Relaxed structures from a DFT study of these cases:
- H2 adsorbed on a full inhibitor layer of benzenethiol (bound by PhSH → C6H5S* + ½ H2; 2.0 per nm²) on bare W(110)
- the reaction C6H5S* + H2 → PhSH + H* at a full inhibitor layer of benzenethiol (bound by PhSH → C6H5S* + ½ H2; 2.0 per nm²) on bare W(110)

They can include metastable forms and reference structures, such as a clean host or a free molecule. Learned potentials proposed many of the starting structures, and made any amorphous part.

A slab (C18H17S3W84), relaxed in r2SCAN+rVV10 with the first 42 atoms held:
122
Lattice="12.9382 0 0 -5.9863 11.47 0 0 0 25" pbc="T T F"
W 3.862 0.273 6
W 11.586 0.819 6
W 6.373 1.365 6
W 1.159 1.912 6
W 8.883 2.458 6
W 3.669 3.004 6
W -1.545 3.55 6
W 6.179 4.096 6
W 0.965 4.643 6
W 8.69 5.189 6
W 3.476 5.735 6
W -1.738 6.281 6
W 5.986 6.827 6
W 0.772 7.374 6
W 8.497 7.92 6
W 3.283 8.466 6
W -1.931 9.012 6
W 5.793 9.558 6
W 0.579 10.104 6
W -4.635 10.651 6
W 3.09 11.197 6
W 0 0 8.235
W 7.724 0.546 8.235
W 2.51 1.092 8.235
W 10.235 1.639 8.235
W 5.021 2.185 8.235
W -0.193 2.731 8.235
W 7.531 3.277 8.235
W 2.317 3.823 8.235
W 10.042 4.37 8.235
W 4.828 4.916 8.235
W -0.386 5.462 8.235
W 7.338 6.008 8.235
W 2.124 6.554 8.235
W -3.09 7.101 8.235
W 4.635 7.647 8.235
W -0.579 8.193 8.235
W 7.145 8.739 8.235
W 1.931 9.285 8.235
W -3.283 9.832 8.235
W 4.441 10.378 8.235
W -0.772 10.924 8.235
W 0.773 7.375 10.448
W 3.864 0.256 10.468
W 11.587 0.813 10.487
W 6.359 1.364 10.459
W 1.174 1.921 10.477
W 8.877 2.455 10.487
W 3.679 3.008 10.474
W -1.556 3.531 10.48
W 6.199 4.091 10.462
W 0.954 4.65 10.488
W 8.691 5.206 10.476
W 3.474 5.731 10.46
W -1.726 6.274 10.488
W 5.97 6.821 10.467
W 8.495 7.931 10.474
W 3.278 8.459 10.492
W -1.934 9.009 10.461
W 5.798 9.546 10.459
W 0.575 10.097 10.493
W -4.649 10.666 10.463
W 3.089 11.195 10.466
W 5.008 2.171 12.61
W 7.522 3.255 12.602
W -0.378 5.475 12.592
W 4.675 7.639 12.635
W 7.139 8.721 12.609
W 1.921 9.27 12.634
W -0.798 10.956 12.636
W 6.937 11.451 12.602
W 7.667 0.535 12.73
W 2.476 1.078 12.659
W 10.218 1.611 12.709
W 2.307 3.851 12.692
W 4.886 4.91 12.712
W 7.341 5.971 12.658
W 2.126 6.576 12.726
W -3.061 7.103 12.692
W -0.561 8.204 12.726
W -3.316 9.88 12.715
W 4.457 10.322 12.729
W -0.202 2.731 12.754
W 10.046 4.36 12.754
S 1.571 2.386 14.566
S 11.053 2.988 14.602
S 8.919 5.771 14.564
C 3.973 6.35 14.613
C -1.616 9.731 14.612
C 2.663 10.497 14.623
C 10.823 0.185 14.822
C 8.672 1.489 14.822
C 2.516 3.921 14.845
C 3.963 3.883 14.762
C -3.094 7.317 14.844
C -1.653 7.279 14.847
C -3.799 8.582 14.767
C 7.912 0.27 14.905
C 10.117 1.446 14.856
C 4.711 5.108 14.887
C 1.816 5.182 14.85
C 2.529 6.431 14.9
H 4.542 7.259 14.892
C -0.875 8.489 14.9
H 2.109 9.583 14.907
C -3.058 9.811 14.889
C 4.107 10.418 14.904
H -1.07 10.654 14.89
H 11.867 0.197 15.143
H 8.2 2.42 15.143
H 4.444 2.948 15.068
H 8.088 8.572 15.075
H 0.778 5.155 15.176
H -1.197 6.345 15.171
H 5.637 5.13 15.444
H -3.465 10.642 15.449
H 7.014 0.246 15.508
H 2.155 7.224 15.537
H -0.001 8.524 15.539
H 4.5 9.611 15.508
H 4.132 0.953 16.405
H 4.31 0.902 17.127

A slab (C18H17S3W84), relaxed in r2SCAN+rVV10 with the first 42 atoms held:
122
Lattice="12.9382 0 0 -5.9863 11.47 0 0 0 25" pbc="T T F"
W 3.862 0.273 6
W 11.586 0.819 6
W 6.373 1.365 6
W 1.159 1.912 6
W 8.883 2.458 6
W 3.669 3.004 6
W -1.545 3.55 6
W 6.179 4.096 6
W 0.965 4.643 6
W 8.69 5.189 6
W 3.476 5.735 6
W -1.738 6.281 6
W 5.986 6.827 6
W 0.772 7.374 6
W 8.497 7.92 6
W 3.283 8.466 6
W -1.931 9.012 6
W 5.793 9.558 6
W 0.579 10.104 6
W -4.635 10.651 6
W 3.09 11.197 6
W 0 0 8.235
W 7.724 0.546 8.235
W 2.51 1.092 8.235
W 10.235 1.639 8.235
W 5.021 2.185 8.235
W -0.193 2.731 8.235
W 7.531 3.277 8.235
W 2.317 3.823 8.235
W 10.042 4.37 8.235
W 4.828 4.916 8.235
W -0.386 5.462 8.235
W 7.338 6.008 8.235
W 2.124 6.554 8.235
W -3.09 7.101 8.235
W 4.635 7.647 8.235
W -0.579 8.193 8.235
W 7.145 8.739 8.235
W 1.931 9.285 8.235
W -3.283 9.832 8.235
W 4.441 10.378 8.235
W -0.772 10.924 8.235
W 0.773 7.375 10.448
W 3.864 0.256 10.468
W 11.587 0.813 10.488
W 6.359 1.364 10.459
W 1.174 1.921 10.476
W 8.877 2.455 10.488
W 3.68 3.008 10.474
W -1.557 3.531 10.48
W 6.2 4.091 10.462
W 0.954 4.65 10.488
W 8.692 5.206 10.477
W 3.474 5.731 10.461
W -1.726 6.274 10.488
W 5.97 6.821 10.468
W 8.496 7.931 10.474
W 3.278 8.459 10.493
W -1.934 9.009 10.461
W 5.798 9.546 10.459
W 0.575 10.097 10.493
W -4.649 10.666 10.463
W 3.089 11.195 10.466
W 5.007 2.171 12.61
W 7.522 3.255 12.602
W -0.378 5.476 12.593
W 4.675 7.638 12.636
W 7.139 8.72 12.61
W 1.921 9.27 12.635
W -0.799 10.956 12.636
W 6.936 11.451 12.602
W 7.668 0.534 12.729
W 2.475 1.078 12.658
W 10.217 1.611 12.71
W 2.306 3.851 12.693
W 4.886 4.91 12.714
W 7.342 5.971 12.658
W 2.126 6.576 12.727
W -3.06 7.103 12.693
W -0.562 8.205 12.727
W -3.316 9.881 12.715
W 4.458 10.321 12.729
W -0.202 2.731 12.753
W 10.046 4.36 12.754
S 1.568 2.383 14.564
S 11.057 2.989 14.602
S 8.918 5.771 14.565
C 3.977 6.343 14.616
C -1.622 9.737 14.615
C 2.663 10.499 14.623
C 10.826 0.184 14.819
C 8.678 1.491 14.816
C 2.512 3.917 14.845
C 3.959 3.876 14.759
C 1.816 5.181 14.846
C -3.097 7.318 14.845
C -1.654 7.284 14.846
C -3.803 8.582 14.765
C 7.914 0.274 14.903
C 10.122 1.447 14.856
C 4.711 5.098 14.888
C 2.532 6.428 14.899
H 4.547 7.25 14.896
C -0.879 8.495 14.9
H 2.108 9.586 14.909
C -3.065 9.813 14.89
C 4.107 10.418 14.902
H -1.08 10.662 14.895
H 11.87 0.194 15.14
H 8.207 2.424 15.132
H 4.432 2.933 15.057
H 8.083 8.57 15.071
H 0.777 5.156 15.172
H -1.197 6.351 15.172
H 5.638 5.117 15.445
H -3.475 10.645 15.446
H 7.019 0.254 15.51
H 2.16 7.22 15.54
H -0.006 8.531 15.541
H 4.499 9.611 15.508
H 6.11 2.882 16.818
H 6.708 2.727 17.231

A slab (C18H15S3W84), relaxed in r2SCAN+rVV10 with the first 42 atoms held:
120
Lattice="12.9382 0 0 -5.9863 11.47 0 0 0 25" pbc="T T F"
W 3.862 0.273 6
W 11.586 0.819 6
W 6.373 1.365 6
W 1.159 1.912 6
W 8.883 2.458 6
W 3.669 3.004 6
W -1.545 3.55 6
W 6.179 4.096 6
W 0.965 4.643 6
W 8.69 5.189 6
W 3.476 5.735 6
W -1.738 6.281 6
W 5.986 6.827 6
W 0.772 7.374 6
W 8.497 7.92 6
W 3.283 8.466 6
W -1.931 9.012 6
W 5.793 9.558 6
W 0.579 10.104 6
W -4.635 10.651 6
W 3.09 11.197 6
W 0 0 8.235
W 7.724 0.546 8.235
W 2.51 1.092 8.235
W 10.235 1.639 8.235
W 5.021 2.185 8.235
W -0.193 2.731 8.235
W 7.531 3.277 8.235
W 2.317 3.823 8.235
W 10.042 4.37 8.235
W 4.828 4.916 8.235
W -0.386 5.462 8.235
W 7.338 6.008 8.235
W 2.124 6.554 8.235
W -3.09 7.101 8.235
W 4.635 7.647 8.235
W -0.579 8.193 8.235
W 7.145 8.739 8.235
W 1.931 9.285 8.235
W -3.283 9.832 8.235
W 4.441 10.378 8.235
W -0.772 10.924 8.235
W 0.773 7.375 10.448
W 3.864 0.256 10.468
W 11.586 0.813 10.487
W 6.359 1.364 10.459
W 1.173 1.921 10.476
W 8.877 2.455 10.487
W 3.679 3.008 10.474
W -1.556 3.531 10.48
W 6.2 4.091 10.462
W 0.954 4.65 10.488
W 8.692 5.206 10.477
W 3.474 5.731 10.46
W -1.726 6.275 10.488
W 5.97 6.821 10.468
W 8.495 7.931 10.474
W 3.278 8.459 10.493
W -1.934 9.009 10.46
W 5.798 9.546 10.459
W 0.576 10.097 10.493
W -4.649 10.666 10.462
W 3.089 11.195 10.465
W 5.007 2.171 12.61
W 7.521 3.255 12.602
W -0.378 5.476 12.592
W 4.675 7.639 12.636
W 7.139 8.721 12.61
W 1.921 9.269 12.635
W -0.799 10.956 12.636
W 6.937 11.451 12.601
W 7.668 0.535 12.728
W 2.475 1.078 12.658
W 10.218 1.611 12.709
W 2.306 3.85 12.693
W 4.886 4.909 12.714
W 7.341 5.97 12.658
W 2.127 6.576 12.727
W -3.06 7.103 12.693
W -0.562 8.205 12.727
W -3.316 9.881 12.714
W 4.457 10.322 12.729
W -0.203 2.731 12.754
W 10.046 4.362 12.754
S 1.57 2.385 14.565
S 11.053 2.989 14.602
S 8.919 5.773 14.565
C 3.974 6.347 14.613
C -1.621 9.738 14.614
C 2.666 10.497 14.62
C 10.824 0.185 14.821
C 8.673 1.489 14.82
C 2.514 3.919 14.845
C 3.961 3.879 14.763
C -3.097 7.32 14.845
C -3.803 8.585 14.763
C 7.913 0.269 14.902
C 10.118 1.446 14.857
C 4.711 5.104 14.887
C 1.815 5.181 14.85
C 2.529 6.429 14.901
C -1.655 7.285 14.851
H 4.543 7.256 14.892
C -0.879 8.496 14.901
H 2.111 9.582 14.904
C -3.064 9.815 14.888
C 4.109 10.417 14.903
H -1.079 10.663 14.892
H 11.868 0.198 15.141
H 8.201 2.42 15.141
H 4.439 2.941 15.07
H 8.083 8.574 15.07
H 0.777 5.154 15.176
H -1.199 6.352 15.176
H 5.636 5.126 15.447
H -3.473 10.646 15.447
H 7.017 0.243 15.509
H 2.156 7.222 15.539
H -0.004 8.532 15.539
H 4.501 9.611 15.509

A slab (C12H11S2W84), relaxed in r2SCAN+rVV10 with the first 42 atoms held:
109
Lattice="12.9382 0 0 -5.9863 11.47 0 0 0 25" pbc="T T F"
W 3.862 0.273 6
W 11.586 0.819 6
W 6.373 1.365 6
W 1.159 1.912 6
W 8.883 2.458 6
W 3.669 3.004 6
W -1.545 3.55 6
W 6.179 4.096 6
W 0.965 4.643 6
W 8.69 5.189 6
W 3.476 5.735 6
W -1.738 6.281 6
W 5.986 6.827 6
W 0.772 7.374 6
W 8.497 7.92 6
W 3.283 8.466 6
W -1.931 9.012 6
W 5.793 9.558 6
W 0.579 10.104 6
W -4.635 10.651 6
W 3.09 11.197 6
W 0 0 8.235
W 7.724 0.546 8.235
W 2.51 1.092 8.235
W 10.235 1.639 8.235
W 5.021 2.185 8.235
W -0.193 2.731 8.235
W 7.531 3.277 8.235
W 2.317 3.823 8.235
W 10.042 4.37 8.235
W 4.828 4.916 8.235
W -0.386 5.462 8.235
W 7.338 6.008 8.235
W 2.124 6.554 8.235
W -3.09 7.101 8.235
W 4.635 7.647 8.235
W -0.579 8.193 8.235
W 7.145 8.739 8.235
W 1.931 9.285 8.235
W -3.283 9.832 8.235
W 4.441 10.378 8.235
W -0.772 10.924 8.235
W 3.857 0.264 10.481
W 11.587 0.808 10.476
W 6.365 1.369 10.457
W 1.172 1.91 10.463
W 8.875 2.461 10.483
W 3.665 3.007 10.474
W -1.547 3.532 10.484
W 6.191 4.099 10.479
W 0.959 4.644 10.482
W 8.697 5.207 10.485
W 3.479 5.732 10.47
W -1.729 6.279 10.483
W 5.974 6.83 10.464
W 0.781 7.374 10.454
W 8.494 7.932 10.481
W 3.285 8.476 10.48
W -1.93 9.007 10.462
W 5.802 9.548 10.458
W 0.578 10.107 10.495
W -4.645 10.661 10.457
W 3.088 11.202 10.464
W 0.006 0.014 12.604
W 2.477 1.112 12.642
W 5.003 2.198 12.637
W 7.493 3.263 12.613
W 4.843 4.928 12.638
W -0.335 5.476 12.611
W 2.156 6.563 12.622
W 4.659 7.617 12.631
W 7.138 8.734 12.609
W 1.941 9.251 12.643
W -0.79 10.954 12.638
W 7.685 0.543 12.737
W 10.215 1.627 12.692
W -0.168 2.75 12.68
W 2.319 3.842 12.669
W 10.045 4.375 12.741
W 7.307 5.986 12.689
W -3.064 7.106 12.695
W -0.549 8.198 12.737
W -3.312 9.88 12.709
W 4.467 10.329 12.709
H 3.308 2.43 13.752
S 11.149 2.981 14.559
S 8.929 5.766 14.563
C -1.613 9.738 14.611
C 2.735 10.496 14.614
C 10.906 0.173 14.775
C 10.207 1.44 14.84
C 8.763 1.487 14.834
C -3.083 7.316 14.842
C -1.641 7.279 14.846
C -3.791 8.581 14.769
C 7.992 0.273 14.904
C -0.873 8.496 14.901
H 2.188 9.578 14.904
C -3.055 9.815 14.883
C 4.181 10.411 14.879
H -1.069 10.661 14.895
H 11.957 0.182 15.084
H 8.097 8.568 15.08
H 8.297 2.417 15.159
H -1.17 6.352 15.171
H -3.462 10.643 15.45
H 7.104 0.249 15.523
H 0.009 8.528 15.528
H 4.579 9.587 15.457
